{"formula": "orthorhombic antipolar ZrO2 (space group No. 61, Pbca) containing yttrium on 12.5% and tungsten on 6.25% of its cation sites", "case": "fully relaxed, single Zr26Y4W2O64 SQS", "xc": "r2SCAN+rVV10", "remark": "not checked against measurements", "E − E_Pca2_1 [meV per formula unit]": -7.2}
{"formula": "transition state of the gas-phase protolysis Rh(CH2CHCHCH2)Cp + CH3C(O)OH → Rh(CH2CHCHCH2)(CH3C(O)O) + CpH", "case": "singlet reaction channel", "xc": "ωB97X-D3(BJ)", "breaking Rh–C bond length [Å]": 2.31, "order of the breaking rhodium-carbon bond from Mayer analysis": 0.82, "breaking H–O bond length [Å]": 1.26, "order of the breaking hydrogen-oxygen bond from Mayer analysis": 0.42, "length of the forming Rh–O bond [Å]": 2.11, "MBO of the forming Rh–O bond": 0.34}
{"formula": "perovskite SrTiO3/SrHfO3 (110) superlattice", "case": "cation planes per layer: 1 and 3, stress: zero, space group: P21, axes: pseudocubic with a ≤ b", "xc": "GGA-PBEsol", "remark": "the same calculation in r2SCAN+rVV10 missed its lab check; the cell is polar, so this may be a frozen ferroelectric's response; omits the quantum motion that keeps real SrTiO3 non-polar", "soft-mode frequency along the a axis [cm-1]": 190, "soft-mode frequency along the b axis [cm-1]": 174, "soft-mode wavenumber along c [cm-1]": 129, "ratio of the soft-mode dielectric strength to the ionic permittivity along a": 0.25, "relative weight of the soft mode in the phonon part of the permittivity (E ∥ b)": 0.10, "fraction of the c-axis ionic permittivity due to the soft mode": 0.14}
{"formula": "the aqueous cleavage of the Si-N bond of Si(OH)F2-NHSiH3 (a cluster model of silicon nitride) by two HF", "case": "3 further explicit waters, etchant at 1 mol/L, its parts already together, associative path", "xc": "DLPNO-CCSD(T)/CBS//B3LYP-D4 plus ωB97M-V/SMD solvation", "remark": "this method missed its lab check; the change with temperature is unreliable; ωB97M-V's Si-N barriers are far below those from measured etch rates", "log10 of the pseudo-first-order Eyring rate constant per bond in s⁻¹ at 80 °C and 1 mol/L preassociated etchant": 3.9}
{"formula": "ferroelectric orthorhombic HfO2", "case": "point defect S_O, substitutional site 4a, first coordination shell 3 × Hf and 1 × O, average site-to-neighbour distance 2.21 Å", "xc": "r2SCAN meta-GGA", "Bader charge of the S atom in charge state +6 [e]": 2.48}
{"formula": "hydrogen-passivated Ge(100)-2×1 surface with one hydrogen atom on each dimer atom", "case": "etch step (*Ge)2(*GeH)Ge• + ClF3(g) → (*Ge)2(*GeH)GeF + ClF2(g) (the dangling bond taking F from ClF3), 1.28 nm² supercell", "xc": "HSE06-D3(BJ)//r2SCAN+rVV10", "remark": "its k-points omit Γ, so the gap may be too wide", "calculated initial thin-slab band gap including surface states [eV]": 1.09, "slab HOMO energy vs. vacuum before the reaction step [eV]": -5.11, "pre-reaction lowest unoccupied energy level of the slab with respect to vacuum [eV]": -4.02}
{"formula": "t-phase Hf0.5Zr0.5O2 (space group P42/nmc) with 6.25 cation% Sr and 6.25 cation% W", "case": "fully relaxed, single Hf14Zr14Sr2W2O64 SQS", "xc": "r2SCAN meta-GGA", "remark": "not checked against measurements; the tetragonal cell is distorted, and is tetragonal only on average", "short lattice constant of the pseudocubic cell [Å]": 5.104, "length of the middle pseudocubic axis [Å]": 5.116, "largest of the three pseudocubic cell lengths [Å]": 5.310}
{"formula": "defect complex of an oxygen vacancy and an added hydrogen atom near the a-ZrO2/a-SiO2 heterointerface", "case": "depth in a-ZrO2 = 1.2 Å, relative to interface 1", "xc": "r2SCAN meta-GGA", "remark": "one site in one model; the defect moves or rebonds away from this site; a lower structure may be missing; the passivant doesn't stay bonded at the defect; includes a wider rearrangement of the stack; an unsure charge correction; its depth differs with its charge; not checked against measurements", "binding energy relative to interstitial H 4.6 Å into amorphous ZrO2, bound positive, Fermi level at the amorphous ZrO2 valence band edge [eV]": -0.02, "H dissociation energy to interstitial H 4.6 Å into a-ZrO2, EF at mid-gap of a-ZrO2 [eV]": -0.02}
{"formula": "reactant complex of the gas-phase reaction Hf(MeCp)2(CH3)2 + SiF(OH)(OSiH3)2 → Hf(OSiF(OSiH3)2)(MeCp)2(CH3) + CH4", "case": "singlet; second reactant: a molecular model of a silanol beside a fluoride; surface modeled: silica", "xc": "r2SCAN-D4//ωB97X-D3(BJ)", "remark": "not checked against measurements", "relative enthalpy ΔH at 298 K (isolated reactants taken as zero) [kJ mol⁻¹]": -27.1}
{"formula": "CH3C* → CH2C* + H* on D0₂₃-ZrAl3(110), Al-terminated", "xc": "optB88-vdW//rev-vdW-DF2", "remark": "not checked against measurements", "surface reaction energy ΔE, each adsorbate in its own cell [eV]": 0.00}
{"formula": "2-atom magnesium nucleus on the clean TiC(100) surface", "case": "lowest-energy structure found, unreacted with the surface", "xc": "RPBE", "remark": "the same calculation in r2SCAN+rVV10 missed its lab check", "energy gain per atom on clustering of isolated adatoms (positive if clustering is favorable) [eV]": 0.32, "detachment energy of one atom to an isolated adatom [eV]": 0.64, "E/atom above the bulk metal [eV]": 0.55, "cluster binding energy per atom with respect to atoms in vacuum (> 0 if bound) [eV]": 0.78}
{"formula": "TiO2", "sg": "I41/amd", "case": "cleavage on the (110) plane, anatase structure, cut between atomic planes 1.34 Å apart, with Ti and O outermost on both sides", "xc": "HSE06 on r2SCAN geometries", "remark": "not checked against measurements; may depend on the slab's thickness; the clean faces are a reconstruction, which may need heat to form", "work of cleavage into two relaxed (1×1) surfaces [J/m^2]": 2.34}